Calculated properties

Formula, Case, Method, Remark, Height-matched single-line IR intensity gained per simulation cell [km/mol]
clean Si(001)-(2×1) surface, "gain peak (mostly the Si-H stretch of SiH bonded to three Si) in the infrared difference spectrum (after less before, reacting groups only, field normal to the surface, 20 cm-1 line width) of the step SbH3(g) → SbH2* + H* (at the two atoms of one dimer (bare Si and bare Si)), 2.4 nm² cell", r2SCAN+rVV10, "not checked against measurements; this method's intensities are noisy on Si and Ge, and weak ones by twofold or more; the product may have lower forms", 13
low-cristobalite SiO₂(101) (single-silanol coverage: 4.9 nm⁻²), "gain peak (mostly the bend of OH bonded to Si) in the infrared difference spectrum (after less before, reacting groups only, field normal to the surface, 20 cm-1 line width) of the step O-HfCl3* + NH3 → O-HfCl2(NH2)* + HCl (earlier: HfCl4 binds at O-H and loses Cl as HCl), 1.6 nm² cell", r2SCAN+rVV10, not checked against measurements; the product may have lower forms, 13